Computed values

orthorhombic Cu4Sn3Bi (Pmm2), Sb incorporated on the Sn sublattice (site 3 of 3), 16.7% Sb-doped
functional: LAK
mean density of states in a window of roughly ±0.4 eV centred on E_F: 0.336 states/eV per atom

rhombohedral Ca2Rh3P (R-3m), neutral Ca on the Rh site, periodic cell with 24 atoms
functional: HSE06
mean density of states in a window of roughly ±0.4 eV centred on E_F: 0.328 states/eV per atom

monoclinic Y3RhPd2In2Sn (Cm)
functional: LDA
mean density of states in a window of roughly ±0.4 eV centred on E_F: 0.650 states/eV per atom

trigonal TiMoSiC3 (P3m1), N incorporated on the C sublattice (site 1 of 6), substitution level 1/18
functional: HSE06
mean density of states in a window of roughly ±0.4 eV centred on E_F: 0.245 states/eV per atom